Simulation summary

[DFT (r2SCAN)] Pt2ErSi2 in P4/nmm, (001) face, Er-terminated, with Pt beneath: work function Φ = 3.07 eV
[DFT (r2SCAN)] TiMoN2 in Pmmn, (001) surface, ending in Mo over 2 N: work function Φ = 3.68 eV
[DFT (r2SCAN)] Au2PdNiBa8 in P2/m, (010) face, Ba2Ni-terminated, with Ba2Au beneath: work function Φ = 2.25 eV
[DFT (r2SCAN)] VPt in P4/mmm, (100) surface, ending in half a plane of Pt over V: work function Φ = 4.39 eV
[DFT (r2SCAN)] Zr3Al3C5 in P63/mmc, (0001) surface, ending in Al over C: work function Φ = 2.73 eV
[DFT (r2SCAN)] Ru3Sn7 in Im-3m, (100) surface, ending in RuSn4 over Ru4Sn4: work function Φ = 4.32 eV
[DFT (r2SCAN)] trimanganese silicide in Pmmn, (001) face, Mn-terminated, with Si beneath: work function Φ = 4.54 eV
[DFT (r2SCAN)] Al2V3C in P4132, (100) face, terminated by a half layer of VC, with Al beneath: work function Φ = 4.11 eV
[DFT (r2SCAN)] Cr2FeTe4 in C2/m, (20-1) face, Te-terminated, with Cr beneath: work function Φ = 4.76 eV
[DFT (r2SCAN)] Ni2Sc in Fd-3m, (100) face, terminated by a half layer of Sc, with 2 Ni beneath: work function Φ = 3.68 eV
[DFT (r2SCAN)] In7Pt2La in I4/mmm, (103) face, terminated by a half layer of La, with In beneath: work function Φ = 3.47 eV
[DFT (r2SCAN)] La3CS2 in Fddd, (001) surface, ending in La2S2 over S: work function Φ = 2.27 eV
[DFT (r2SCAN)] Al11Cr4 in P-1, (100) face, Al-terminated, with 2 Al beneath: work function Φ = 4.35 eV
[DFT (r2SCAN)] NiCrP in Pnma, (210) face, P-terminated, with Cr beneath: work function Φ = 4.69 eV
[DFT (r2SCAN)] AlAuY in Pnma, (001) face, Y-terminated, with Au beneath: work function Φ = 3.23 eV
[DFT (r2SCAN)] Sn3Sc5Si in P63/mcm, (0001) face, Sc2Si-terminated, with Sc3Sn3 beneath: work function Φ = 2.85 eV
[DFT (r2SCAN)] ZnMnHfS4 in Imma, (001) surface, ending in Zn over 2 S: work function Φ = 4.85 eV
[r2SCAN+rVV10] Au4AgBa2Sb3 in P-4m2, (112) face, AuSb-terminated, with Ba2AgAu2Sb beneath: work function Φ = 3.86 eV
[DFT (r2SCAN)] SrMg2Pt in Cmcm, (010) surface, ending in Sr over 2 Mg: work function Φ = 2.44 eV
[DFT (r2SCAN)] CuBaSi in P213, (210) face, Cu-terminated, with Cu and Si beneath: work function Φ = 2.95 eV
[DFT (r2SCAN)] Ba6O5F in C2/m, (001) face, terminated by a half layer of Ba, with 3 O beneath: work function Φ = 2.51 eV
[DFT (r2SCAN)] Mn6N in C2/m, (001) face, N-terminated, with 3 Mn beneath: work function Φ = 5.02 eV
[DFT (r2SCAN)] Cr2Sc2Ba3As2O5 in I4/mmm, (101) face, As-terminated, with Cr beneath: work function Φ = 2.79 eV
[DFT (r2SCAN)] Ni9Mg2Ca in R-3m, (01-12) face, terminated by 3 Ni, with Mg beneath: work function Φ = 4.31 eV